Calculated properties

Compound; System; Theory; Remark; Bond length Zn-H [Å]; Shortest bond length Zn-O [Å]; Longest bond length Zn-O [Å]
hydroxylated wurtzite ZnO(0001), with 5.6 bridging OH per nm²; "surface Zn atom (bonded to H and 3 O; 1.1 Å below the adsorbate-free surface's top heavy atom) beside reacted SiH3(NiPr2) (split into C6H16NSi (on O) and H (on Zn)), coverage 0.92 per nm²"; r2SCAN+rVV10; "the slab has an unscreened polarization field; other products may be lower"; 1.59; 2.00; 2.04